DFT results

r²SCAN run on C DB backed by three Si atoms near the interface of SiO2 with the polar faces of 4H-SiC, interface model 4, 0.8 Å into the 4H-SiC from interface 2, the C face, (000-1), of 4H-SiC against SiO2, total charge 0, reaction: C• + H2 → C-H + H (remark: one path at one site in one model; the same calculation in HSE06 missed its lab check) finished: energy barrier from the initial state to the transition state = 0.41 eV, reverse barrier = 0.30 eV, reaction energy, ΔE = 0.12 eV
HSE run on silicon dangling bond with three oxygen back bonds near the interface between SiO2 and Si(001) (model 4), 3.3 Å into the amorphous SiO2 from interface 1, total charge 0, reaction: Si• + H2 → Si-H + H (remark: one path at one site in one model; this method missed its lab check) finished: energy barrier from the initial state to the transition state = 0.51 eV
HSE run on an O vacancy near the interface of amorphous Al2O3 on amorphous InGa3Zn2O8, 1.3 Å into the amorphous Al2O3 from interface 2, total charge 0, reaction: the O vacancy + H2 → 2 H on its cations (remark: one path at one site in one model; not checked against measurements) finished: energy barrier from the initial state to the transition state = 0.30 eV, reverse barrier = 1.65 eV, reaction energy, ΔE = -1.35 eV
HSE run on an O vacancy near the interface of HfO2/SiO2 on Si(110), 1.9 Å into the amorphous SiO2 from interface 1, the upper (110) face of Si against SiO2, total charge 0, reaction: Si-Si + H2 → Si-H + H-Si (remark: one path at one site in one model; not checked against measurements) finished: energy barrier from the initial state to the transition state = 1.82 eV, reverse barrier = 2.31 eV, reaction energy, ΔE = -0.49 eV
HISS run on near-interface oxygen vacancy in a-SiO2/a-InGaZnO4, 0.1 Å into the amorphous SiO2 from interface 2, total charge +2, reaction: H in the O vacancy + H on a nearby anion → the vacancy + H2 (remark: one path at one site in one model; a doubtful saddle; no saddle lies above both ends; not checked against measurements) finished: energy barrier from the initial state to the transition state = 2.10 eV
HISS run on regular O atom near the interface of amorphous Al2O3 on ZnO(11-20), 2.3 Å into the amorphous Al2O3 from interface 2, total charge +1, reaction: O-H → H on another O, sought towards the channel's middle (remark: one path at one site in one model; an end point may not be fully relaxed; not checked against measurements) finished: energy barrier from the initial state to the transition state = 0.46 eV, reverse barrier = 0.56 eV, reaction energy, ΔE = -0.10 eV
HSE run on near-interface oxygen vacancy in a-Al2O3/a-InGaZnO4, 0.4 Å into the amorphous Al2O3 from interface 2, total charge 0, reaction: the O vacancy + H2 → 2 H on its cations (remark: one path at one site in one model; the H2 is bound to the site; the start is hardly a minimum; not checked against measurements) finished: energy barrier from the initial state to the transition state = 0.02 eV, reaction energy, ΔE = -0.94 eV
RPBE run on silicon dangling bond with two Si neighbors and one O neighbor, near the interface between Si(001) and Al2O3, 0.6 Å into the Si from interface 1, the upper (001) face of Si against Al2O3, total charge 0, reaction: Si-H → bare Si + H in a nearby bond (remark: one path at one site in one model; more than one step, with one saddle converged; the same calculation in HSE06 missed its lab check) finished: energy barrier from the initial state to the transition state = 2.65 eV, reverse barrier = 0.74 eV
HSE run on a regular Al-O bond near the interface of amorphous HfO2 on amorphous Al2O3, 1.3 Å into the amorphous Al2O3 from interface 1, total charge 0, reaction: Al-O + H2 → Al-H + H-O (remark: one path at one site in one model; the bonds that change differ from those named; not checked against measurements) finished: energy barrier from the initial state to the transition state = 1.26 eV, reverse barrier = 0.44 eV, reaction energy, ΔE = 0.82 eV
r²SCAN run on a regular O atom near the interface of amorphous HfO2 on amorphous InGaZn4O7, 3.1 Å into the amorphous HfO2 from interface 2, total charge +1, reaction: O-H → H on another O, sought towards the channel's middle (remark: one path at one site in one model; not checked against measurements) finished: energy barrier from the initial state to the transition state = 0.24 eV
HSE run on near-interface oxygen vacancy in a-HfO2/a-SiO2, 2.7 Å into the amorphous HfO2 from interface 1, total charge 0, reaction: the O vacancy + H2 → 2 H on its cations (remark: one path at one site in one model; an end point may not be fully relaxed; more than one step, with one saddle converged; not checked against measurements) finished: energy barrier from the initial state to the transition state = 0.20 eV
r2SCAN+rVV10 run on oxygen vacancy near the interface between a HfO2/SiO2 stack and Si0.5Ge0.5(001) strained to the silicon lattice, 0.3 Å into the Si0.5Ge0.5 from interface 1, the upper (001) face of Si0.5Ge0.5 against SiO2, total charge 0, reaction: Si-Si + H2 → Si-H + H-Si (remark: one path at one site in one model; not checked against measurements) finished: energy barrier from the initial state to the transition state = 2.37 eV, reverse barrier = 1.48 eV, reaction energy, ΔE = 0.89 eV
r2SCAN+rVV10 run on oxygen vacancy near the interface of germanium (001) with GeO2, 2.1 Å into the amorphous GeO2 from interface 1, total charge 0, reaction: Ge-Ge + H2 → Ge-H + H-Ge (remark: one path at one site in one model; may include a change elsewhere in the stack; not checked against measurements) finished: energy barrier from the initial state to the transition state = 2.53 eV, reverse barrier = 1.97 eV, reaction energy, ΔE = 0.56 eV
HSE run on regular Si-O bond near the interface of SiO2 on the polar faces of GaN, 1.3 Å into the amorphous SiO2 from interface 1, the Ga face, (0001), of GaN against SiO2, total charge 0, reaction: among the atoms of Si-O + H2, a step that breaks Ga-O and H-H and forms Ga-H and O-H (remark: one path at one site in one model; a more direct path may be much lower; not checked against measurements) finished: energy barrier from the initial state to the transition state = 2.58 eV, reverse barrier = 2.46 eV
HISS run on a Si dangling bond (backed by three Si) near the interface of HfO2 on Si(001), 0.7 Å into the Si from interface 2, the lower (001) face of Si against HfO2, total charge 0, reaction: Si• + NH3 → Si-NH2 + H (remark: one path at one site in one model; the released atom ends up bonded, not free; more than one step, with one saddle converged; not checked against measurements) finished: energy barrier from the initial state to the transition state = 1.14 eV, reverse barrier = 1.20 eV
r²SCAN run on threefold-coordinated Si atom with one dangling bond and three N neighbours, near the interface between Si3N4 and the polar faces of Al0.25Ga0.75N, 1.0 Å into the amorphous Si3N4 from interface 2, the N face, (000-1), of Al0.25Ga0.75N against Si3N4, total charge 0, reaction: Si• + H2 → Si-H + H (remark: one path at one site in one model; not checked against measurements) finished: energy barrier from the initial state to the transition state = 0.57 eV
LC-ωPBE run on dangling orbital on indium coordinated by two As and one O in the vicinity of the interface that HfO2 forms with the In-terminated (001) surface of InAs, 0.3 Å into the InAs from interface 1, the upper cation-terminated (001) face of InAs against HfO2, total charge 0, reaction: In• + H2 → In-H + H (remark: one path at one site in one model; the released atom ends up bonded, not free; not checked against measurements) finished: energy barrier from the initial state to the transition state = 1.42 eV, reverse barrier = 0.56 eV, reaction energy, ΔE = 0.86 eV
HSE run on regular Si-O bond near the interface of SiO2 on Si0.75Ge0.25(001) strained to Si, 0.6 Å into the Si0.75Ge0.25 from interface 1, total charge 0, reaction: Si-O + H2O → Si-OH + H-O (remark: one path at one site in one model; not checked against measurements) finished: energy barrier from the initial state to the transition state = 1.58 eV
r²SCAN run on regular O site near the interface between amorphous In3GaZn2O8 and amorphous Al2O3 on top of it, 2.0 Å into the amorphous Al2O3 from interface 1, total charge +1, reaction: O-H → H on another O, sought towards the channel's middle (remark: one path at one site in one model; not checked against measurements) finished: energy barrier from the initial state to the transition state = 1.77 eV, reverse barrier = 1.02 eV, reaction energy, ΔE = 0.75 eV
r2SCAN+rVV10 run on an As dangling bond (backed by one As, one Ga and one In) near the interface of Al2O3 on As-terminated In0.5Ga0.5As(001), 1.3 Å into the In0.5Ga0.5As from interface 1, the upper As-terminated (001) face of In0.5Ga0.5As against Al2O3, total charge 0, reaction: As• + H2O → As-OH + H (remark: one path at one site in one model; the released atom ends up bonded, not free; an end point may not be fully relaxed; more than one step, with one saddle converged; the path dips below its start; not checked against measurements) finished: energy barrier from the initial state to the transition state = 1.75 eV
HISS run on near-interface oxygen vacancy in a-HfO2/a-InGa3Zn2O8, 5.5 Å into the amorphous HfO2 from interface 2, total charge +2, reaction: H in the O vacancy + H on a nearby anion → the vacancy + H2 (remark: one path at one site in one model; not checked against measurements) finished: energy barrier from the initial state to the transition state = 1.92 eV, reverse barrier = 0.09 eV, reaction energy, ΔE = 1.83 eV
r²SCAN run on a Ga dangling bond (backed by three N) near the interface of Si3N4 on the polar faces of GaN, 0.6 Å into the GaN from interface 1, the Ga face, (0001), of GaN against Si3N4, total charge 0, reaction: Ga-H → bare Ga + H on a nearby anion (remark: one path at one site in one model; a route with other bond changes is lower; not checked against measurements) finished: energy barrier from the initial state to the transition state = 2.56 eV, reverse barrier = 1.30 eV
RPBE run on an O vacancy near the interface of Hf0.5Zr0.5O2/SiO2 on Si(001), 0.1 Å into the amorphous Hf0.5Zr0.5O2 from interface 2, the first interface of SiO2 with Hf0.5Zr0.5O2, total charge 0, reaction: the O vacancy + H2 → 2 H on its cations (remark: one path at one site in one model; not checked against measurements) finished: energy barrier from the initial state to the transition state = 0.14 eV, reverse barrier = 1.51 eV, reaction energy, ΔE = -1.36 eV
HSE06+D3(BJ) run on S vacancy near the interface of a-SiO2 on ML MoS2, 1.5 Å into the monolayer MoS2 from interface 1, total charge +2, reaction: H in the S vacancy + H on a nearby anion → the vacancy + H2 (remark: one path at one site in one model; the H2 is bound to the site; not checked against measurements) finished: energy barrier from the initial state to the transition state = 0.26 eV, reverse barrier = 0.07 eV, reaction energy, ΔE = 0.19 eV
r²SCAN run on Si dangling bond with two N and one O back bonds near the Si(001)/Si2N2O interface, 3.5 Å into the amorphous Si2N2O from interface 1, total charge 0, reaction: Si• + HCl → Si-Cl + H (remark: one path at one site in one model; an end point may not be fully relaxed; more than one step, with one saddle converged; the path dips below its start; not checked against measurements) finished: energy barrier from the initial state to the transition state = 0.29 eV
RPBE run on O vacancy near the o-Hf0.5Zr0.5O2(100)/a-SiO2 interface, 5.0 Å into the amorphous SiO2 from interface 1, total charge 0, reaction: Si-Si + H2 → Si-H + H-Si (remark: one path at one site in one model; may include a change elsewhere in the stack; not checked against measurements) finished: energy barrier from the initial state to the transition state = 2.11 eV, reverse barrier = 2.78 eV, reaction energy, ΔE = -0.67 eV
HISS run on interfacial Ge dangling bond (Si₂Ge back-bonds) at SiO2 on unstrained Si0.5Ge0.5(001), 0.9 Å into the Si0.5Ge0.5 from interface 1, total charge 0, reaction: Ge• + H2 → Ge-H + H (remark: one path at one site in one model; the released atom ends up bonded, not free; the same calculation in HSE06 missed its lab check) finished: energy barrier from the initial state to the transition state = 1.35 eV, reverse barrier = 1.26 eV, reaction energy, ΔE = 0.09 eV
HISS run on oxygen vacancy near the Al2O3/Al0.25Ga0.75N(0001) interface, 0.8 Å into the amorphous Al2O3 from interface 1, the Ga face, (0001), of Al0.25Ga0.75N against Al2O3, total charge 0, reaction: the O vacancy + H2 → 2 H on its cations (remark: one path at one site in one model; an end point may not be fully relaxed; more than one step, with one saddle converged; not checked against measurements) finished: energy barrier from the initial state to the transition state = 0.74 eV
HSE run on interfacial Ge dangling bond (Si₂Ge back-bonds) at SiO2 on unstrained Si0.25Ge0.75(001), 1.4 Å into the Si0.25Ge0.75 from interface 1, total charge 0, reaction: Ge• + HF → Ge-F + H (remark: one path at one site in one model; the released atom ends up bonded, not free; not checked against measurements) finished: energy barrier from the initial state to the transition state = 1.72 eV, reverse barrier = 1.28 eV, reaction energy, ΔE = 0.44 eV
r2SCAN+rVV10 run on twofold-coordinated N with a dangling bond (bonded to two Si) near the Si3N4/Si(001) interface, 1.6 Å into the amorphous Si3N4 from interface 1, total charge 0, reaction: N• + H2 → N-H + H (remark: one path at one site in one model; the bonds that change differ from those named; not checked against measurements) finished: energy barrier from the initial state to the transition state = 1.25 eV, reverse barrier = 0.81 eV, reaction energy, ΔE = 0.44 eV